When RuNbO4 [P-421m, no. 113] is calculated with SG4, the density of states within about 0.4 eV of the Fermi level is 0.352 states/eV per atom.
When the (10-10) surface of Li3CeSb2 [P-3m1] (3.9 Å film) is calculated with HSE06 hybrid DFT, the calculated band gap is 0.0 eV.
When SrPdSb [P63/mmc, no. 194] is calculated with DFT (PBEsol), the density of states within about 0.4 eV of the Fermi level is 0.683 states/eV per atom.
We ran DFT (PBEsol) on the (100) surface of YMn2Ge2 [I4/mmm] (5.8 Å film) and found that its density of states within about 0.2 eV of the Fermi level is 0.831 states/eV per atom, its spin polarisation near the Fermi level is -19.84 % and its largest spin moment on one atom is 2.778 μB.
When the VRh4Pt4 (110) surface [I4/mmm, no. 139] (17.3 Å thin film) is calculated with r2SCAN+SOC, the work function is 5.2 eV.
When a neutral Tl-site vacancy in FrTl2F7 [Cmmm, no. 65] (30-atom supercell) is calculated with DFT (PBEsol), the net spin moment of the cell is 3 μB and the largest spin moment on one atom is 0.494 μB.
We ran HSE06 hybrid DFT on the Ti3IrO (110) surface [Cmcm, no. 63] (5.7 Å thin film) (remark: doubtful: it includes the strain energy of another functional's geometry) and found that its surface energy is 2.0 J/m2.
When a two-dimensional crystal of VSn2Se6 [R-3, no. 148] (1L) is calculated with r2SCAN+D3(BJ) (remark: not the ground state; doubtful), the mean distance to the nearest neighbour is 2.555 Å, the height between the outermost atoms is 3.021 Å and the lattice constant a is 6.505 Å.
When TlSe-type In0.5Ga0.5Te [I4/mcm, no. 140] is calculated with TM (remark: doubtful: it includes the strain energy of another functional's geometry), the energy of formation is -0.3 eV/atom.
When a P-on-C substitution (next to 1 H) in ZnC4H2O4 [C2/c, no. 15] (12.5% P doping) is calculated with HISS, the calculated gap between filled and empty levels is 2.596 eV, the net spin moment of the cell is 1 μB and the largest spin moment on one atom is 0.173 μB.
When a S-on-Se substitution (site 1 of 3) in ordered Mg0.2Hg0.8Se [F222, no. 22] (substitution level 1/15) is calculated with HSE06 hybrid DFT, the calculated widest gap near the Fermi level is 0.442 eV and the calculated gap between filled and empty levels is 0.442 eV.
We ran HSE06 hybrid DFT on the LuCrO4 (110) surface [I41/amd, no. 141] (7.4 Å thin film) (remark: doubtful: the run may have ended in a false, metastable or unconverged electronic or spin state) and found that its density of states within about 0.2 eV of the Fermi level is 0.273 states/eV per atom.
We ran HSE06 hybrid DFT on Br substituting for O (next to 2 Si) in Bi2Si3O9 [P63/m] (1 in 18) and found that its substitution energy is 6.9 eV.
We ran MS-B86bl on a (010) film of Cr2O3 (about 8 Å thick, with Mn for the outermost Cr) and found that its density of states within about 0.2 eV of the Fermi level is 0.196 states/eV per atom, its spin polarisation near the Fermi level is 100 % and its largest spin moment on one atom is 3.817 μB.
We ran PET-OMat-S+D3(BJ) (machine-learned potential) on BaSrPBr [R3m, no. 160] and found that its bulk modulus is 30 GPa.
We ran r2SCAN meta-GGA on a neutral C-on-Ni antisite in Ni3C [P6322] (24-atom cell) and found that its mean outward shift of the defect site's first shell of neighbours is -0.546 Å and its largest shift of a host atom is 0.770 Å.